DFT results

formula, space group, method, remark, result, experiment
Mg₃MoN₄, #189, DFT (r2SCAN), the magnetic order is undecided, largest atomic moment 0.08 μB; magnetisation 0.01 T; size of the spin polarisation at Fermi level 73 %, -
ScMnSi, #62, DFT (r2SCAN), -, largest atomic moment 3.36 μB; magnetisation 0.00 T; size of the spin polarisation at Fermi level 0.00 %, -
B20 manganese silicide, -, DFT (r2SCAN), -, largest atomic moment 2.19 μB; magnetisation 1.00 T; size of the spin polarisation at Fermi level 67 %; lead of parallel spins over the best other order 59 meV per magnetic atom, "ordered moment 0.4 μB (cubic B20, for Mn, helimagnetic ordered state), saturation magnetisation 0.205 T (B20, bulk)"
Pt₃RhO₅, #6, DFT (r2SCAN), -, largest atomic moment 0.63 μB; magnetisation 0.00 T; size of the spin polarisation at Fermi level 0.00 %; lead of parallel spins over the best other order -18 meV per magnetic atom, -
Mn₂Zn₃Sb₄, #8, r2SCAN+rVV10, -, largest atomic moment 4.22 μB; size of the spin polarisation at Fermi level 5 %, -
VSe₅, #63, r2SCAN+rVV10, -, largest atomic moment 1.22 μB; magnetisation 0.00 T; size of the spin polarisation at Fermi level 0.00 %; lead of parallel spins over the best other order -9 meV per magnetic atom, -
ScNbMo₂, #225, DFT (r2SCAN), the magnetic order is undecided, largest atomic moment 0.19 μB; magnetisation 0.08 T; size of the spin polarisation at Fermi level 10 %; lead of parallel spins over the best other order 1 meV per magnetic atom, -
VZn₃, #123, DFT (r2SCAN), -, largest atomic moment 1.69 μB; magnetisation 0.00 T; size of the spin polarisation at Fermi level 0.00 %; lead of parallel spins over the best other order -73 meV per magnetic atom, -
CoSbO₃, #148, r2SCAN+U+rVV10, -, largest atomic moment 2.59 μB; magnetisation 0.00 T; lead of parallel spins over the best other order -13 meV per magnetic atom, -
ZnCo2MnO4, Pm, r2SCAN+U, -, largest atomic moment 3.98 μB; magnetisation 0.12 T; lead of parallel spins over the best other order -84 meV per magnetic atom, -
NaFeCr₂O₈, #12, r2SCAN+U, -, largest atomic moment 3.99 μB; magnetisation 0.00 T; lead of parallel spins over the best other order -7 meV per magnetic atom, -
VCu₂Zn, #47, DFT (r2SCAN), the magnetic order is undecided, largest atomic moment 0.71 μB; magnetisation 0.00 T; size of the spin polarisation at Fermi level 1 %; lead of parallel spins over the best other order -4 meV per magnetic atom, -